DFT results

Q: What does DFT-PBEsol give for LaSm3N4 [Pm-3m]?
A: The net moment is 1.88 μB per atom.

Q: What does hybrid DFT (HSE06) give for In_{Bi} in tetragonal Bi₂O₂Se (bismuth oxyselenide) [I4/mmm, No. 139] (25% In)?
A: The calculated widest gap near the Fermi level is 1.857 eV and the calculated gap between filled and empty levels is 1.857 eV.

Q: What does MACE-MPA-0 (machine-learned potential) give for monoclinic ordered Zn₀.₃₇₅Cd₀.₆₂₅S [Cm, No. 8]?
A: The transverse speed of sound in a polycrystal is 2.148 km/s and the elastic Debye temperature is 249.5 K.

Q: What does WC give for W_{Hf} in cubic Hf₃VC₄ [Pm3̄m, No. 221] (1 in 12)?
A: The density of states within about 0.4 eV of the Fermi level is 0.350 states/eV per atom.

Task: estimate the hybrid DFT (HSE06) result for α-cristobalite silica(001) (8.8 Å film).
Answer: surface energy 2.14 J/m²
Experimentally, SiO2 (amorphous) has a mean surface energy of 0.26 J/m² (296 K, total surface energy (enthalpy), heat of solution).

Q: What does hybrid DFT (HSE06) give for trigonal Mg₄TaNbO₉ [P3c1, No. 158]?
A: The calculated band gap is 5.60 eV.

Q: What does optB88-vdW give for tetragonal Au₆CuIn₂(001) [P4₂/mnm, No. 136] (8.0 Å film)?
A: The work function is 4.87 eV.

Q: What does DFT (r2SCAN) give for Ca substituting for Hf in cubic Hf3N4 [I-43d] (1 in 12)?
A: The calculated widest gap near the Fermi level is 1.624 eV and the calculated gap between filled and empty levels is 0.000 eV.
In experiments on undoped Hf3N4 (cubic Th3P4 type, I-43d), the band gap is 1.8 eV (nearly direct; spectroscopy combined with theory, soft X-ray spectroscopy).

Q: What does DFT-PBEsol give for orthorhombic Lu₂S₂Te [Immm, No. 71]?
A: The volume is 27.2 Å³ per atom.

Q: What does DFT (r2SCAN) give for the (10-10) surface of SnGe [P63mc] (11.2 Å film, hydrogen-capped)?
A: The electron affinity is 3.94 eV.

Task: estimate the r2SCAN+D3(BJ) result for a free-standing 2D crystal of trigonal Hf₂ZrS₃Se₃ [P31m, No. 157] (2 layers).
Answer: calculated smallest direct gap 1.736 eV

Q: What does PET-OMat-S (machine-learned potential) give for a neutral Zr vacancy (14-fold site) in Zr5Al2Sb [Fmmm] (32-atom cell, from the pure elements)?
A: The defect formation energy is 2.35 eV.

Q: What does DFT-PBEsol give for a neutral In-on-Zn antisite in Rh4NiZnIn2 [P4/mmm] (32-atom cell)?
A: The density of states within about 0.4 eV of the Fermi level is 0.723 states/eV per atom, the spin polarisation near the Fermi level is -36.33 %, the net spin moment of the cell is 6.991 μB and the largest spin moment on one atom is 0.857 μB.

Task: estimate the DFT (r2SCAN) result for Au substituting for Rh in Sr5RhAg2 [P-1] (1 in 4).
Answer: density of states within about 0.4 eV of the Fermi level 0.607 states/eV per atom

Task: estimate the r2SCAN+rVV10 result for tetragonal Ta₂Nb₂CrN₅(110) [I4mm, No. 107] (6.5 Å film) (remark: not the ground state; doubtful: the cell's symmetry or starting geometry may have kept it from a lower structure).
Answer: work function 2.83 eV

Task: estimate the DFT-PBEsol result for tetragonal ordered TaW₀.₈Mo₀.₂(101) [P4/mmm, No. 123] (12.6 Å film).
Answer: density of states within about 0.2 eV of the Fermi level 0.721 states/eV per atom